Computed values

When the FeBi$_{3}$O$_{7}$(001) surface [P2$_{1}$] is calculated with r2SCAN+U+rVV10, the surface energy is 0.65 J/m².

We ran r2SCAN+U on the V$_{4}$CdMg$_{3}$F$_{16}$(010) surface [Imm2] and found that its surface energy is 0.73 J/m².

When the NbTaNa$_{2}$Te$_{4}$(0001) surface [P-6m2] is calculated with r2SCAN+rVV10 (remark: may be polar), the surface energy is 0.65 J/m².

When the (011) surface of Na7O2(PO4) [Pna21] is calculated with PBEsol (remark: may be polar), the surface energy is 0.47 J/m².

When the (001) surface of Nb6O [C2/m] is calculated with PBEsol, the surface energy is 2.17 J/m².

We ran r2SCAN on the (101) surface of V5NiRh2 [P-4m2] and found that its surface energy is 2.75 J/m².

When the AlCdMgLiTe$_{4}$(110) surface [I-4] is calculated with r2SCAN+rVV10, the surface energy is 0.68 J/m².

We ran r2SCAN on a (001)-oriented Tm2RhGe2 surface [C2/m] and found that its surface energy is 1.25 J/m².